Computed values

According to DFT (r2SCAN), Cs2AgBiCl6 double perovskite in Fm-3m (-2.25% biaxial strain in the (001) plane, other dimensions held) has a calculated smallest direct gap of 3.094 eV.
At the HSEsol level, TiHfGe2O8 in #12 (same cell size and shape as HfSnGe2O8) shows a calculated smallest direct gap of 2.836 eV.
According to B3PW91, C6H8N10O10 in #2 (-0.8% equibiaxial strain in (010)) has a calculated smallest direct gap of 3.934 eV.
According to M06-2X, hexagonal WSi2 in #180 (+2% [0001] uniaxial strain, lateral dimensions fixed) has a calculated smallest direct gap of 3.271 eV and a median energy of the optical transitions of 6.534 eV.